Simulation summary

We ran r2SCAN on a boron interstitial (B_i) in orthorhombic titanium disilicide (Cmcm, #63) (most stable site, B next to 3 Si and 2 Ti) and found that its minimum B-Si distance is 1.93 Å, its minimum B-Ti distance is 2.03 Å and its distance from B to the nearest ideal Ti lattice site is 1.78 Å.